Q: What does HSE give for ordered Hf0.5Zr0.5GeO4 (I-4)?
A: The computed band-gap energy is 5.73 eV.

Task: estimate the PBE0@PBE result for Ca2F3Cl (R3m) (at 2 GPa).
Answer: computed band-gap energy 8.33 eV